Simulation summary

* Si2CGe (space group Pmc21), -1% biaxial strain in the (100) plane: PBEsol+SOC density of states N(E) averaged over approximately EF ± 0.2 eV 0.068 states/eV per atom
* Zr6FeAl2 (space group P-62m): GGA-PBEsol density of states N(E) averaged over approximately EF ± 0.2 eV 1.089 states/eV per atom